Within r²SCAN, orthorhombic Hg<sub>2</sub>ZnTeS<sub>2</sub> (Imm2, #44) is found to have a B<sub>0</sub> of 56 GPa.
Within MACE-MPA-0 (machine-learned potential), rhombohedral InAlO<sub>3</sub> (R3m, #160) is found to have a B<sub>0</sub> of 178 GPa.
orthorhombic InAl<sub>2</sub>P<sub>2</sub>As (Imm2, #44) was studied in PBEsol, where its B<sub>0</sub> equals 75 GPa.
MgO (magnesium monoxide) was studied in PBE, where its B<sub>0</sub> equals 153 GPa. When it is measured, the bulk modulus is 160 GPa (periclase, single crystal, 298 K, adiabatic).
Within PET-OMAD-S (machine-learned potential), rhombohedral Ti<sub>4</sub>PdPt<sub>3</sub>SnSi<sub>3</sub> (R3m, #160) is found to have a B<sub>0</sub> of 158 GPa.
Cu2GaBSe4 (I-4) was studied in PET-MAD-S 1.6+D3(BJ) (machine-learned potential), where its B<sub>0</sub> equals 77 GPa.
HfTa2C3 (Cmcm) was studied in PET-OMat-S (machine-learned potential), where its B<sub>0</sub> equals 284 GPa.
beta-AlGaO3 (C2/m) was studied in PET-OMAD-S (machine-learned potential), where its B<sub>0</sub> equals 172 GPa.
SnSi2CGe2 (Imm2) was studied in PET-MAD-S 1.6 (machine-learned potential), where its B<sub>0</sub> equals 94 GPa.
Within GFN1-xTB (tight binding), monoclinic HfGeSi<sub>4</sub>N<sub>8</sub> (Pm, #6) is found to have a B<sub>0</sub> of 115 GPa.
Within MACE-MPA-0 (machine-learned potential), trigonal CoIr<sub>2</sub>Al<sub>3</sub> (P-3m1, #164) is found to have a B<sub>0</sub> of 227 GPa.
monoclinic Sr<sub>2</sub>AlIn<sub>3</sub>S<sub>8</sub> (Pm, #6) was studied in PET-OMat-S+D3(BJ) (machine-learned potential), where its B<sub>0</sub> equals 38 GPa.
Within PBE, cubic PdAu (Pm-3m, #221) is found to have a B<sub>0</sub> of 149 GPa.
orthorhombic TiNiGe<sub>2</sub> (Pmn2<sub>1</sub>, #31) was studied in PET-OMat-S (machine-learned potential), where its B<sub>0</sub> equals 111 GPa.
Within CHGNet 0.3.0 (machine-learned potential), tetragonal WNb<sub>2</sub>MoO<sub>10</sub> (P-4m2, #115) is found to have a B<sub>0</sub> of 52 GPa.
Within MACE-MPA-0 (machine-learned potential), Li4Cd2SiGeO8 (Pm) is found to have a B<sub>0</sub> of 80 GPa.
BaSrCd2 (Fm-3m) was studied in PBE, where its B<sub>0</sub> equals 22 GPa.
rhombohedral ordered InP<sub>0.5</sub>Sb<sub>0.5</sub> (R3m, #160) was studied in PET-OMAD-S (machine-learned potential), where its B<sub>0</sub> equals 50 GPa.
Sn2GeSi (P3m1) was studied in PET-OMat-S (machine-learned potential), where its B<sub>0</sub> equals 44 GPa.
Within MACE-MPA-0+D3(BJ) (machine-learned potential), tetragonal ScSiGeNbO<sub>8</sub> (I-4m2, #119) is found to have a B<sub>0</sub> of 206 GPa.
Within PBEsol, orthorhombic Zn<sub>4</sub>SeS<sub>2</sub>Te (Amm2, #38) is found to have a B<sub>0</sub> of 66 GPa.
Within PBE, trigonal BeAl<sub>2</sub>Ni<sub>3</sub> (P-3m1, #164) is found to have a B<sub>0</sub> of 163 GPa.
triclinic Sn<sub>2</sub>GeSiO<sub>8</sub> (P-1, #2) was studied in PBEsol, where its B<sub>0</sub> equals 213 GPa.
Within PET-OMAD-S+D3(BJ) (machine-learned potential), BiSbSeTe2 (P2/m) is found to have a B<sub>0</sub> of 45 GPa.
tetragonal ordered CsBr<sub>0.5</sub>I<sub>0.5</sub> (P4/mmm, #123) was studied in PBEsol, where its B<sub>0</sub> equals 14 GPa.
SnGeW2O10 (Pm) was studied in SevenNet-0 (machine-learned potential), where its B<sub>0</sub> equals 19 GPa.
Within PET-OMat-S (machine-learned potential), Ca2Y2CAs2 (P-6m2) is found to have a B<sub>0</sub> of 57 GPa.
tetragonal Zn<sub>3</sub>F<sub>2</sub>Br<sub>4</sub> (I4/mmm, #139) was studied in PET-MAD-S 1.6 (machine-learned potential), where its B<sub>0</sub> equals 39 GPa.
cubic MgLaAuAl (F-43m, #216) was studied in PET-OMat-S (machine-learned potential), where its B<sub>0</sub> equals 60 GPa.
monoclinic RuNi<sub>2</sub>Cu<sub>2</sub> (C2/m, #12) was studied in SevenNet-l3i5 (machine-learned potential), where its B<sub>0</sub> equals 198 GPa.
Within r²SCAN, zinc-blende carborundum is found to have a B<sub>0</sub> of 227 GPa. In the lab, it shows a bulk modulus of 224 GPa (β (cubic)).
Within PET-MAD-S 1.6 (machine-learned potential), monoclinic Sn<sub>2</sub>Si<sub>2</sub>GeC<sub>3</sub> (Cm, #8) is found to have a B<sub>0</sub> of 101 GPa.